DFT results

Compound	Space group	Functional	V/N [Å³/atom]
NiRh$_2$Ti	P4/mmm	DFT-r2SCAN	13.1